Relaxed structures from a DFT study of SiH4 adsorbed on Si-terminated NbSi2(10-12) precovered with 6.5 Br per nm²

They can include metastable forms and reference structures, such as a clean host or a free molecule. Learned potentials proposed many of the starting structures, and made any amorphous part.

A slab (Br10H4Nb27Si61), relaxed in rev-vdW-DF2 with the first 45 atoms held:
102
Lattice="14.3393 0 0 -4.658 10.7008 0 0 0 27.5" pbc="T T F"
Si 10.837 1.617 6
Si 6.56 2.243 6.037
Si -0.275 5.184 6
Si 9.787 5.81 6.037
Si 2.952 8.751 6
Si -1.325 9.377 6.037
Si 13.782 0.504 6.487
Si 2.67 4.071 6.487
Si 5.897 7.638 6.487
Nb 8.364 0.541 6.881
Si 4.105 1.081 6.863
Nb 11.592 4.108 6.881
Si 7.332 4.648 6.863
Nb 0.479 7.674 6.881
Si 10.559 8.215 6.863
Nb 0.284 2.986 7.313
Nb 3.511 6.553 7.313
Nb 6.738 10.12 7.313
Nb 1.702 0.082 7.744
Nb 4.929 3.648 7.744
Nb 8.156 7.215 7.744
Si 9.119 3.031 7.763
Si -1.993 6.598 7.763
Si 1.234 10.165 7.763
Si 12.238 1.901 8.138
Si 1.126 5.468 8.138
Si 4.353 9.035 8.138
Si 6.803 2.023 8.588
Si 2.526 2.649 8.626
Si 10.03 5.59 8.588
Si 5.753 6.216 8.626
Si -1.082 9.157 8.588
Si 8.981 9.783 8.626
Si 9.748 0.911 9.076
Si -1.364 4.478 9.076
Si 1.863 8.045 9.076
Nb 4.331 0.947 9.47
Si 0.071 1.487 9.451
Nb 7.558 4.514 9.47
Si 3.298 5.054 9.451
Nb 10.785 8.081 9.47
Si 6.525 8.621 9.451
Nb 10.589 3.393 9.901
Nb -0.523 6.96 9.901
Nb 2.704 10.526 9.901
Nb 12.008 0.492 10.271
Si 5.077 3.423 10.326
Nb 0.898 4.079 10.34
Si 8.323 7.003 10.324
Nb 4.13 7.629 10.29
Si -2.803 10.583 10.349
Si 8.208 2.3 10.704
Si 11.389 5.874 10.687
Si 0.337 9.412 10.719
Si 1.756 6.683 11.118
Si 4.959 10.202 11.136
Si 12.846 3.071 11.201
Si 5.96 5.985 11.205
Si 9.169 9.566 11.24
Si 2.671 2.42 11.268
Si 8.934 4.894 11.744
Si 5.739 1.316 11.752
Si -2.143 8.453 11.772
Nb 0.236 1.379 12.034
Nb 3.568 4.994 11.964
Si -0.821 5.411 12.015
Nb 6.736 8.522 11.986
Si 2.606 8.989 12.105
Si 10.427 1.833 12.158
Nb 3.39 0.185 12.439
Nb 6.571 3.785 12.423
Nb 9.803 7.359 12.437
Nb 8.006 0.787 12.839
Nb 11.163 4.382 12.828
Si 12.206 0.204 12.868
Si 4.448 7.516 12.88
Nb 0.17 7.866 12.867
Si 1.268 4.91 12.979
Si 4.231 2.769 13.097
Si 7.431 6.342 13.13
Si -3.641 9.913 13.143
Si 8.848 3.115 13.499
Si -2.226 6.66 13.514
Si 1.057 10.194 13.489
Si 5.249 9.91 13.749
Si 12.485 2.379 13.829
Si 2.41 6.827 13.947
Br 0.68 2.949 14.346
Br 6.409 5.146 14.903
Br 9.767 8.67 14.936
Br 3.573 1.445 14.968
Br 9.892 4.186 15.301
Br -1.002 7.494 15.338
Br 6.923 0.295 15.351
Br 5.593 9.224 15.912
Br 12.341 1.609 16.014
Br 2.748 6.348 16.144
H -0.051 4.43 17.014
H 11.968 5.054 17.407
Si -1.053 4.793 18.053
H -0.605 6.032 18.752
H -1.191 3.685 19.038

A slab (Br10H4Nb27Si61), relaxed in rev-vdW-DF2 with the first 45 atoms held:
102
Lattice="14.3393 0 0 -4.658 10.7008 0 0 0 27.5" pbc="T T F"
Si 10.837 1.617 6
Si 6.56 2.243 6.037
Si -0.275 5.184 6
Si 9.787 5.81 6.037
Si 2.952 8.751 6
Si -1.325 9.377 6.037
Si 13.782 0.504 6.487
Si 2.67 4.071 6.487
Si 5.897 7.638 6.487
Nb 8.364 0.541 6.881
Si 4.105 1.081 6.863
Nb 11.592 4.108 6.881
Si 7.332 4.648 6.863
Nb 0.479 7.674 6.881
Si 10.559 8.215 6.863
Nb 0.284 2.986 7.313
Nb 3.511 6.553 7.313
Nb 6.738 10.12 7.313
Nb 1.702 0.082 7.744
Nb 4.929 3.648 7.744
Nb 8.156 7.215 7.744
Si 9.119 3.031 7.763
Si -1.993 6.598 7.763
Si 1.234 10.165 7.763
Si 12.238 1.901 8.138
Si 1.126 5.468 8.138
Si 4.353 9.035 8.138
Si 6.803 2.023 8.588
Si 2.526 2.649 8.626
Si 10.03 5.59 8.588
Si 5.753 6.216 8.626
Si -1.082 9.157 8.588
Si 8.981 9.783 8.626
Si 9.748 0.911 9.076
Si -1.364 4.478 9.076
Si 1.863 8.045 9.076
Nb 4.331 0.947 9.47
Si 0.071 1.487 9.451
Nb 7.558 4.514 9.47
Si 3.298 5.054 9.451
Nb 10.785 8.081 9.47
Si 6.525 8.621 9.451
Nb 10.589 3.393 9.901
Nb -0.523 6.96 9.901
Nb 2.704 10.526 9.901
Nb 12.002 0.494 10.274
Si 5.063 3.435 10.315
Nb 0.892 4.084 10.34
Si 8.312 6.993 10.33
Nb 4.129 7.628 10.299
Si -2.792 10.583 10.35
Si 8.211 2.294 10.701
Si 11.391 5.866 10.684
Si 0.338 9.409 10.717
Si 1.756 6.677 11.12
Si 4.958 10.193 11.13
Si 2.646 2.407 11.221
Si 12.846 3.074 11.2
Si 5.972 6.011 11.237
Si 9.152 9.552 11.219
Si 5.736 1.284 11.734
Si 8.932 4.903 11.738
Si -2.157 8.449 11.786
Nb 0.233 1.372 12.034
Nb 3.584 4.994 11.953
Si -0.812 5.4 12.026
Nb 6.737 8.513 11.988
Si 2.601 8.984 12.127
Si 10.423 1.822 12.177
Nb 6.555 3.773 12.443
Nb 9.799 7.349 12.418
Nb 3.358 0.175 12.506
Nb 7.991 0.783 12.822
Nb 11.16 4.369 12.828
Nb 0.164 7.857 12.849
Si 12.215 0.19 12.872
Si 4.459 7.494 12.898
Si 1.292 4.888 12.993
Si 4.221 2.721 13.095
Si -3.692 9.905 13.132
Si 7.445 6.376 13.311
Si 8.826 3.111 13.498
Si -2.227 6.645 13.509
Si 1.017 10.195 13.492
Si 5.235 9.939 13.738
Si 12.515 2.379 13.824
Si 2.392 6.842 13.941
H 6.682 4.739 13.993
Br 0.835 2.897 14.337
H 4.199 2.646 14.769
Si 5.494 3.741 14.894
Br 9.76 8.664 14.902
Br 2.954 0.259 15.165
Br 6.827 0.332 15.324
Br 9.903 4.124 15.299
Br -0.977 7.406 15.324
H 4.624 4.844 15.365
Br 7.211 6.5 15.649
Br 12.452 1.655 16.015
H 6.218 3.098 16.031
Br 5.436 9.56 15.974
Br 2.651 6.602 16.186

A slab (Br10H4Nb27Si61), relaxed in rev-vdW-DF2 with the first 45 atoms held:
102
Lattice="14.3393 0 0 -4.658 10.7008 0 0 0 27.5" pbc="T T F"
Si 10.837 1.617 6
Si 6.56 2.243 6.037
Si -0.275 5.184 6
Si 9.787 5.81 6.037
Si 2.952 8.751 6
Si -1.325 9.377 6.037
Si 13.782 0.504 6.487
Si 2.67 4.071 6.487
Si 5.897 7.638 6.487
Nb 8.364 0.541 6.881
Si 4.105 1.081 6.863
Nb 11.592 4.108 6.881
Si 7.332 4.648 6.863
Nb 0.479 7.674 6.881
Si 10.559 8.215 6.863
Nb 0.284 2.986 7.313
Nb 3.511 6.553 7.313
Nb 6.738 10.12 7.313
Nb 1.702 0.082 7.744
Nb 4.929 3.648 7.744
Nb 8.156 7.215 7.744
Si 9.119 3.031 7.763
Si -1.993 6.598 7.763
Si 1.234 10.165 7.763
Si 12.238 1.901 8.138
Si 1.126 5.468 8.138
Si 4.353 9.035 8.138
Si 6.803 2.023 8.588
Si 2.526 2.649 8.626
Si 10.03 5.59 8.588
Si 5.753 6.216 8.626
Si -1.082 9.157 8.588
Si 8.981 9.783 8.626
Si 9.748 0.911 9.076
Si -1.364 4.478 9.076
Si 1.863 8.045 9.076
Nb 4.331 0.947 9.47
Si 0.071 1.487 9.451
Nb 7.558 4.514 9.47
Si 3.298 5.054 9.451
Nb 10.785 8.081 9.47
Si 6.525 8.621 9.451
Nb 10.589 3.393 9.901
Nb -0.523 6.96 9.901
Nb 2.704 10.526 9.901
Nb 12.008 0.492 10.272
Si 5.077 3.423 10.325
Nb 0.898 4.078 10.34
Si 8.323 7.003 10.323
Nb 4.13 7.629 10.29
Si -2.803 10.583 10.351
Si 8.208 2.3 10.705
Si 11.39 5.874 10.685
Si 0.336 9.412 10.721
Si 1.756 6.683 11.118
Si 4.958 10.202 11.137
Si 12.847 3.07 11.199
Si 5.959 5.986 11.204
Si 9.171 9.567 11.241
Si 2.672 2.42 11.268
Si 8.934 4.895 11.741
Si 5.739 1.315 11.753
Si -2.142 8.454 11.773
Nb 0.237 1.38 12.037
Nb 3.568 4.995 11.962
Si -0.82 5.409 12.013
Nb 6.736 8.523 11.986
Si 2.605 8.99 12.106
Si 10.427 1.832 12.158
Nb 3.39 0.185 12.442
Nb 6.572 3.786 12.421
Nb 9.803 7.358 12.434
Nb 8.006 0.787 12.842
Nb 11.162 4.382 12.822
Si 12.207 0.202 12.869
Si 4.447 7.518 12.88
Nb 0.169 7.861 12.87
Si 1.268 4.898 12.976
Si 4.235 2.774 13.094
Si 7.43 6.341 13.128
Si -3.64 9.913 13.147
Si 8.85 3.118 13.499
Si -2.225 6.656 13.509
Si 1.055 10.191 13.493
Si 12.478 2.378 13.827
Si 5.25 9.909 13.75
Si 2.409 6.816 13.943
Br 0.678 2.963 14.364
Br 6.407 5.146 14.902
Br 9.76 8.653 14.93
Br 3.587 1.467 14.964
Br 9.894 4.206 15.297
Br -0.999 7.445 15.344
Br 6.925 0.291 15.354
Br 5.599 9.22 15.913
Br 12.322 1.629 16.013
Br 2.741 6.318 16.139
H 1.04 0.577 16.944
H -1.644 9.963 17.475
Si -2.951 10.459 17.995
H -3.816 9.297 18.345
H 1.943 0.595 19.205

A slab (Br10H4Nb27Si61), relaxed in rev-vdW-DF2 with the first 45 atoms held:
102
Lattice="14.3393 0 0 -4.658 10.7008 0 0 0 27.5" pbc="T T F"
Si 10.837 1.617 6
Si 6.56 2.243 6.037
Si -0.275 5.184 6
Si 9.787 5.81 6.037
Si 2.952 8.751 6
Si -1.325 9.377 6.037
Si 13.782 0.504 6.487
Si 2.67 4.071 6.487
Si 5.897 7.638 6.487
Nb 8.364 0.541 6.881
Si 4.105 1.081 6.863
Nb 11.592 4.108 6.881
Si 7.332 4.648 6.863
Nb 0.479 7.674 6.881
Si 10.559 8.215 6.863
Nb 0.284 2.986 7.313
Nb 3.511 6.553 7.313
Nb 6.738 10.12 7.313
Nb 1.702 0.082 7.744
Nb 4.929 3.648 7.744
Nb 8.156 7.215 7.744
Si 9.119 3.031 7.763
Si -1.993 6.598 7.763
Si 1.234 10.165 7.763
Si 12.238 1.901 8.138
Si 1.126 5.468 8.138
Si 4.353 9.035 8.138
Si 6.803 2.023 8.588
Si 2.526 2.649 8.626
Si 10.03 5.59 8.588
Si 5.753 6.216 8.626
Si -1.082 9.157 8.588
Si 8.981 9.783 8.626
Si 9.748 0.911 9.076
Si -1.364 4.478 9.076
Si 1.863 8.045 9.076
Nb 4.331 0.947 9.47
Si 0.071 1.487 9.451
Nb 7.558 4.514 9.47
Si 3.298 5.054 9.451
Nb 10.785 8.081 9.47
Si 6.525 8.621 9.451
Nb 10.589 3.393 9.901
Nb -0.523 6.96 9.901
Nb 2.704 10.526 9.901
Nb 12.016 0.505 10.349
Si 5.104 3.433 10.327
Nb 0.896 4.057 10.284
Nb 4.124 7.628 10.266
Si -2.82 10.572 10.321
Si 8.319 7.015 10.354
Si 8.186 2.305 10.688
Si 11.441 5.859 10.729
Si 0.323 9.44 10.683
Si 12.852 3.1 11.143
Si 1.735 6.63 11.123
Si 2.733 2.424 11.202
Si 5.922 5.963 11.208
Si 4.971 10.219 11.19
Si 9.133 9.562 11.326
Si 5.703 1.326 11.729
Si -2.148 8.498 11.716
Si 8.948 4.853 11.755
Nb 0.349 1.421 11.967
Nb 3.499 4.95 11.985
Nb 6.685 8.502 12.04
Si 10.318 1.861 12.102
Si -0.594 5.423 12.129
Si 2.548 8.971 12.153
Nb 3.328 0.226 12.407
Nb 6.602 3.758 12.439
Nb 9.837 7.274 12.498
Nb 7.934 0.821 12.792
Nb 0.138 7.952 12.799
Si 1.203 3.927 12.879
Nb 11.254 4.417 12.912
Si 4.316 7.336 12.857
Si 12.407 1.13 13.002
Si 4.216 2.775 13.12
Si 7.407 6.301 13.095
Si -3.676 9.877 13.264
Si -2.102 6.751 13.421
Si 0.964 10.267 13.478
Si 8.991 3.036 13.717
Si 2.013 6.362 13.727
Si 4.584 9.505 13.812
Si -0.915 3.194 13.892
H 9.59 7.471 14.36
Br 7.22 9.918 14.389
H 11.121 4.593 14.781
Br 3.192 1.6 14.872
Br 6.361 5.097 14.873
Si 10.115 5.945 14.88
Br 6.643 0.622 15.268
Br -0.962 7.58 15.287
H 8.876 5.398 15.478
Br -3.855 9.924 15.567
Br 2.304 5.682 15.896
Br 9.4 2.598 15.959
H 10.876 6.517 16.028
Br 4.425 8.773 15.998
Br -0.571 2.859 16.108

A slab (Br10H4Nb27Si61), relaxed in rev-vdW-DF2 with the first 45 atoms held:
102
Lattice="14.3393 0 0 -4.658 10.7008 0 0 0 27.5" pbc="T T F"
Si 10.837 1.617 6
Si 6.56 2.243 6.037
Si -0.275 5.184 6
Si 9.787 5.81 6.037
Si 2.952 8.751 6
Si -1.325 9.377 6.037
Si 13.782 0.504 6.487
Si 2.67 4.071 6.487
Si 5.897 7.638 6.487
Nb 8.364 0.541 6.881
Si 4.105 1.081 6.863
Nb 11.592 4.108 6.881
Si 7.332 4.648 6.863
Nb 0.479 7.674 6.881
Si 10.559 8.215 6.863
Nb 0.284 2.986 7.313
Nb 3.511 6.553 7.313
Nb 6.738 10.12 7.313
Nb 1.702 0.082 7.744
Nb 4.929 3.648 7.744
Nb 8.156 7.215 7.744
Si 9.119 3.031 7.763
Si -1.993 6.598 7.763
Si 1.234 10.165 7.763
Si 12.238 1.901 8.138
Si 1.126 5.468 8.138
Si 4.353 9.035 8.138
Si 6.803 2.023 8.588
Si 2.526 2.649 8.626
Si 10.03 5.59 8.588
Si 5.753 6.216 8.626
Si -1.082 9.157 8.588
Si 8.981 9.783 8.626
Si 9.748 0.911 9.076
Si -1.364 4.478 9.076
Si 1.863 8.045 9.076
Nb 4.331 0.947 9.47
Si 0.071 1.487 9.451
Nb 7.558 4.514 9.47
Si 3.298 5.054 9.451
Nb 10.785 8.081 9.47
Si 6.525 8.621 9.451
Nb 10.589 3.393 9.901
Nb -0.523 6.96 9.901
Nb 2.704 10.526 9.901
Nb 12.008 0.492 10.272
Si 5.077 3.422 10.326
Nb 0.898 4.079 10.34
Si 8.323 7.003 10.324
Nb 4.13 7.629 10.29
Si -2.803 10.583 10.349
Si 8.207 2.3 10.706
Si 11.389 5.874 10.685
Si 0.337 9.411 10.719
Si 1.757 6.683 11.117
Si 4.958 10.202 11.138
Si 12.847 3.07 11.198
Si 5.96 5.985 11.206
Si 9.17 9.567 11.24
Si 2.672 2.42 11.268
Si 8.933 4.894 11.742
Si 5.739 1.315 11.753
Si -2.143 8.454 11.772
Nb 0.237 1.381 12.036
Nb 3.568 4.993 11.963
Si -0.821 5.409 12.012
Nb 6.736 8.522 11.986
Si 2.606 8.99 12.105
Si 10.426 1.833 12.157
Nb 3.389 0.184 12.44
Nb 6.571 3.785 12.425
Nb 9.803 7.36 12.435
Nb 8.006 0.787 12.843
Nb 11.163 4.384 12.822
Si 12.206 0.202 12.869
Si 4.448 7.517 12.88
Nb 0.169 7.86 12.868
Si 1.267 4.904 12.975
Si 4.231 2.77 13.098
Si 7.431 6.342 13.13
Si -3.641 9.914 13.143
Si 8.851 3.118 13.503
Si -2.225 6.658 13.509
Si 1.053 10.189 13.489
Si 12.481 2.379 13.823
Si 5.249 9.909 13.751
Si 2.41 6.819 13.944
Br 0.678 2.969 14.36
Br 6.41 5.146 14.905
Br 9.772 8.666 14.936
Br 3.57 1.447 14.967
Br 6.913 0.287 15.349
Br 9.904 4.212 15.293
Br -0.997 7.45 15.344
Br 5.6 9.212 15.912
Br 12.344 1.624 16.014
Br 2.742 6.328 16.14
H 8.836 1.663 17.224
Si 9.411 1.78 18.594
H 10.047 3.119 18.746
H 10.426 0.712 18.808
H 8.318 1.638 19.598
